DFT results

## ordered Sr$_{0.5}$Ca$_{1.5}$PbTiO$_6$ (space group P$\bar{4}$, no. 81)
PBEsol+U results
remark: doubtful: it includes the strain energy of another functional's geometry
formation energy referenced to the I4/m phases of Sr$_2$PbTiO$_6$ and Ca$_2$PbTiO$_6$: 2.021 meV per atom

## Nb$_2$S$_5$ (space group Pmmn, no. 59), nanosheet, 1 monolayer
r²SCAN+D3(BJ) results
cleaving energy: 0.25 J/m2

## BiSbSeTe$_2$ (space group R3m, no. 160), nanosheet, 2 ML
r²SCAN+D3(BJ) results
remark: doubtful
ionization energy: 4.94 eV

## NiSi2, (111) film, about 9 Å thick, with Cu for the outermost Si
DFT (PBE) results
work function: 4.22 eV

## Ge$_6$STe$_5$ (space group P1, no. 1)
DFT (PBEsol) results
lattice parameter a: 4.202 Å
unit-cell edge length b: 7.133 Å
lattice parameter c: 10.83 Å

## Ti$_7$CN$_6$ (space group R$\bar{3}$m, no. 166)
optB86b-vdW results
average DOS within approximately ±0.4 eV of the Fermi level: 0.385 states/eV per atom

## HfSiO$_4$ (hafnium silicate) (space group I$\bar{4}$m2, no. 119), (100)-oriented surface, slab thickness = 7.5 Å
HSE06@PBE results
calculated lowest direct bandgap: 5.354 eV

## Fe$_4$Ni, film with its surfaces parallel to the (100) planes, ≈12-Å-thick layer, film plane {211} in the underlying cubic frame
PBE+rVV10L results
work function: 4.24 eV

## VPtSi(110) slab (space group F$\bar{4}$3m, no. 216), slab thickness = 8.1 Å
DFT (PBEsol) results
magnetic moment per atom: 0.31 Bohr magnetons per atom

## Li$_3$Ga$_2$(0001) slab (space group R$\bar{3}$m, no. 166), slab thickness = 18.4 Å
MS2 results
average DOS within approximately ±0.2 eV of the Fermi level: 0.357 states/eV per atom

## 1T-HfS2 (space group P-3m1), sheet, 1 layer
optB86b-vdW results
ionization energy: 6.47 eV

## ordered Hf$_{0.5}$Ti$_{0.5}$N(110) slab (space group P4/mmm, no. 123), slab thickness = 11.1 Å
DFT (PBE) results
average DOS within approximately ±0.2 eV of the Fermi level: 0.410 states/eV per atom

## rutile SnO2 (space group P42/mnm), (100) surface, 7.2 Å film
DFT (PBE) results
ionization energy: 7.96 eV
experiment: SnO2 (P42/mnm): ionisation energy 8.6 eV

## B1 strontium oxide, neutral point defect $\mathrm{H_{i}}$, supercell of 32 atoms
DFT (PBE) results
M$_{tot}$ per cell: 0.998 μ_B
highest spin moment of any atom: 0.065 μ_B

## Bi3Ni3S8 (space group R-3m)
DFT (PBE) results
E$_f$: -0.16 eV per atom

## Sr$_2$NF (strontium nitride fluoride), film with its surfaces parallel to the (11$\bar{2}$0) planes, parent-cubic {110} orientation, thickness of about 8 Å, with replacement of the outermost fluorine by hydrogen
PBE+D3(BJ) results
ionization energy: 2.20 eV